Compound, Space group, Theory, Remark, Volume [Å³ per atom]
MoWNi4Si6, Pm, r2SCAN, -, 12.8
NiMoB2, Pnma, PBEsol, -, 9.1
Co8P8Te5Se3, P1, HSE06, -, 15.9
Pb3SnCa2Eu, C2/c, PBEsol, -, 31.4
InAg2Au3, P2/m, PET-OMAD-S (machine-learned potential), doubtful, 17.5
Co9MoTa2, P-3m1, r2SCAN, -, 11.5
MoTiGe4, F222, PET-MAD-S 1.6 (machine-learned potential), -, 15.2
Zn2Hg2CdTe5, R3m, HSE06, -, 32.8